{"compound": "B substituting for Si at the Σ3 (112)[1-10] symmetric tilt grain boundary in fluorite CoSi2", "system": "0.96 solute atoms per nm²", "method": "RPBE", "remark": "not checked against measurements", "most-stable-site segregation energy, bulk CoSi₂ same-site reference, negative when bound [eV]": -0.73}